First-principles data

Hg4NiPd [P4/mmm]; r2SCAN meta-GGA; G: 27 GPa; Young modulus: 74 GPa
Ta5Ni4Os3 [P4/mmm]; r2SCAN meta-GGA; G: 78 GPa; Young modulus: 213 GPa
Ga4Ir2Pt2Y3 [Immm]; DFT (PBE); G: 27 GPa; Young modulus: 75 GPa
KNaAs2Te2O12 [P2]; r²SCAN+rVV10; G: 37 GPa; Young modulus: 95 GPa
aragonite-type BLaO3; DFT (PBE); G: 47 GPa; Young modulus: 121 GPa
BaF6Sr2 [P-3m1]; r2SCAN meta-GGA; G: 30 GPa; Young modulus: 80 GPa
BeCSc [P63/mmc]; DFT (PBE); G: 158 GPa; Young modulus: 360 GPa
CuLi4Sn2Y [R3m]; r2SCAN meta-GGA; G: 31.5 GPa; Young modulus: 78.4 GPa
NbPV [Pnma]; DFT (PBE); G: 111 GPa; Young modulus: 284 GPa
goethite (FeHO2) [Pnma]; r²SCAN+rVV10; G: 69 GPa; Young modulus: 176 GPa
ClILi2 [P3m1]; r2SCAN meta-GGA; G: 7.4 GPa; Young modulus: 20 GPa
half-Heusler MgPtSb [F-43m]; r2SCAN meta-GGA; G: 38 GPa; Young modulus: 102 GPa